{"formula": "In2ZrMg", "sg": "P4/mmm", "xc": "r²SCAN", "NN Mg–In separation [angstrom]": 3.10, "NN Zr–In separation [angstrom]": 3.10}
{"formula": "Sn2Ca3S7", "sg": "Ima2", "xc": "r²SCAN+rVV10", "NN Sn–S separation [angstrom]": 2.34, "NN Ca–S separation [angstrom]": 2.76}